Computed values

Co4Si3Ge (Cm); HSE06 (remark: doubtful: it includes the strain energy of another functional's geometry); energy of mixing ΔE_mix (reference states: CoGe and CoSi, both in space group C2/m): 9.344 meV/atom